Within DFT (r2SCAN), a dilute Si solute in FeCo in Fd-3m, #227 is found to have a solution energy of Si of -0.86 eV, an enthalpy of solution of Si at saturation of 0.29 eV and a Si solute misfit volume ΔV of -1.2 Å3.
A dilute Si solute in NbGe in P2₁3, #198 was studied in DFT (r2SCAN), where its solution energy of Si equals -0.21 eV, its enthalpy of solution of Si at saturation equals 0.44 eV and its Si solute misfit volume ΔV equals -1.9 Å3.
A dilute Si solute in Co₃Ga in P6₃/mmc, #194 was studied in DFT (r2SCAN), where its solution energy of Si equals -0.94 eV, its enthalpy of solution of Si at saturation equals 0.02 eV and its Si solute misfit volume ΔV equals -2.1 Å3.
Within DFT (r2SCAN), a dilute Si solute in HfZr₃C₄ in Pm-3m, #221 is found to have a solution energy of Si of 1.51 eV, an enthalpy of solution of Si at saturation of 2.76 eV and a Si solute misfit volume ΔV of 12.0 Å3.
Within DFT (r2SCAN), a dilute Si solute in FeCo2B in Pnma is found to have a solution energy of Si of -0.08 eV, an enthalpy of solution of Si at saturation of 1.14 eV and a Si solute misfit volume ΔV of -1.0 Å3.
Within DFT (r2SCAN), a dilute Si solute in Zr₂Co₃Ga in P6₃/mmc, #194 is found to have a solution energy of Si of -1.63 eV, an enthalpy of solution of Si at saturation of 0.18 eV and a Si solute misfit volume ΔV of -3.0 Å3.